Computed values

With LDA against the same mixture, we obtain for Y3Cu4Si4 in Immm, #71 (compare: mixture) a formation energy with respect to competing phases (LDA) of -5 meV/atom.
With LDA against the same mixture, we obtain for ScRu4B4 in I4_1/acd, #142 (compare: mixture) a formation energy with respect to competing phases (LDA) of 72 meV/atom.
Calculations on Mo2MnB4 in Immm, #71 (compare: mixture) with LDA against the same mixture yield a formation energy with respect to competing phases (LDA) of 135 meV/atom.
Calculations on Ni7Cd2B7 in Cmcm, #63 (compare: mixture) with LDA against the same mixture yield a formation energy with respect to competing phases (LDA) of 26 meV/atom.
Calculations on V2Au6AlC in P2/m, #10 (compare: mixture) with LDA against the same mixture yield a formation energy with respect to competing phases (LDA) of 2 meV/atom.
Calculations on Er3Pt2 in P-3m1, #164 (compare: mixture) with LDA against the same mixture yield a formation energy with respect to competing phases (LDA) of 34 meV/atom.